La2AgGa3Al4 [P-4m2]; r2SCAN meta-GGA; G: 45.1 GPa; elastic modulus (E): 114 GPa; Poisson's ratio (μ): 0.26; calculated density: 5.68 g/cm^3; bulk modulus −V(∂P/∂V): 78.4 GPa; universal elastic anisotropy (AU): 0.08
TaNb2Zn [P4/mmm]; r2SCAN meta-GGA; G: 50.9 GPa; elastic modulus (E): 139 GPa; Poisson's ratio (μ): 0.36; calculated density: 10.6 g/cm^3; bulk modulus −V(∂P/∂V): 169 GPa; universal elastic anisotropy (AU): 1.5
C14H18N12O8Zn [P-1]; r2SCAN+rVV10; G: 6.5 GPa; elastic modulus (E): 17.1 GPa; Poisson's ratio (μ): 0.31; calculated density: 1.78 g/cm^3; bulk modulus −V(∂P/∂V): 12.9 GPa; universal elastic anisotropy (AU): 6.8
Cu8SiS6 [Pmn21]; r2SCAN meta-GGA; G: 28.7 GPa; elastic modulus (E): 76.8 GPa; Poisson's ratio (μ): 0.34; calculated density: 5.24 g/cm^3; bulk modulus −V(∂P/∂V): 79.6 GPa; universal elastic anisotropy (AU): 0.22 [lab value: density 5.05 g/cm³ (orthorhombic, directly measured density)]